Calculated properties

At the GGA-PBEsol level, perovskite KNiF$_3$ shows a bulk elastic modulus of 87 GPa. When it is measured, the bulk modulus is 83.41 GPa (perovskite, 298 K, isothermal, ultrasonic pulse).